| Compound | Symmetry | Case | Theory | Remark | Result |
|---|---|---|---|---|---|
| anti-CdI2-type Ti$_2$O (10$\bar{1}$0) surface | - | 7.7 Å thin film | LDA | - | electronic density of states near the Fermi level (within about 0.2 eV) 1.352 states/eV per atom |
| Ni2PAs | C2/m | - | PBEsol | - | electronic density of states near the Fermi level (within about 0.2 eV) 0.442 states/eV per atom |
| NbW | Cmmm | (010) surface, 9.0 Å film | WC | - | electronic density of states near the Fermi level (within about 0.2 eV) 0.858 states/eV per atom |
| LiAuSn | - | (10$\bar{1}$0) thin film, thickness ≈ 8 Å, Sb substituted for the outermost Sn | PBE | - | electronic density of states near the Fermi level (within about 0.2 eV) 0.265 states/eV per atom |
| Cu | Fm-3m | (001) surface, 10.7 Å film | r2SCAN | doubtful | electronic density of states near the Fermi level (within about 0.2 eV) 0.315 states/eV per atom |
| CoAgCu | #107 | - | SCAN | - | electronic density of states near the Fermi level (within about 0.2 eV) 0.680 states/eV per atom; Fermi velocity averaged over the Fermi surface 3.747 10⁵ m/s; spin polarization near the Fermi level -61.79 %; largest atomic spin magnetic moment 1.887 Bohr magnetons |
| CrB-type CaSi (001) surface | - | 5.8 Å thin film | revPBE+D3(BJ) | - | electronic density of states near the Fermi level (within about 0.2 eV) 1.092 states/eV per atom |
| TaW$_3$ | #225 | - | PBEsol | - | electronic density of states near the Fermi level (within about 0.2 eV) 0.388 states/eV per atom; Fermi velocity averaged over the Fermi surface 7.758 10⁵ m/s |
| BaMg$_2$ | - | (10$\bar{1}$0) thin film, thickness ≈ 11 Å, In substituted for the outermost Mg | r2SCAN | - | electronic density of states near the Fermi level (within about 0.2 eV) 0.857 states/eV per atom |
| Hf | - | (10$\bar{1}$0) thin film, thickness ≈ 11 Å, Sc substituted for the outermost Hf | PBEsol | - | electronic density of states near the Fermi level (within about 0.2 eV) 1.115 states/eV per atom |
| HfTi3N2 | Amm2 | (010) surface, 13.9 Å film | PBE | - | electronic density of states near the Fermi level (within about 0.2 eV) 0.678 states/eV per atom |
| PbSi$_7$ (11$\bar{2}$0) surface | #160 | 3.9 Å thin film | LDA | - | electronic density of states near the Fermi level (within about 0.2 eV) 0.332 states/eV per atom |
| SnCdTe$_2$ | #166 | - | WC | - | electronic density of states near the Fermi level (within about 0.2 eV) 0.261 states/eV per atom; Fermi velocity averaged over the Fermi surface 6.595 10⁵ m/s |
| AlSb | - | (100) thin film, thickness ≈ 14 Å, As substituted for the outermost Sb | PW91 | doubtful | electronic density of states near the Fermi level (within about 0.2 eV) 0.417 states/eV per atom |
| BaNi$_2$As$_2$ (001) surface | #12 | 7.8 Å thin film | r2SCAN | - | electronic density of states near the Fermi level (within about 0.2 eV) 0.520 states/eV per atom |
| Ag$_2$In$_5$ | - | (001) thin film, slab thickness ca. 7 Å, Miller indices {210} referred to the underlying cubic lattice | RPBE | doubtful | electronic density of states near the Fermi level (within about 0.2 eV) 0.386 states/eV per atom |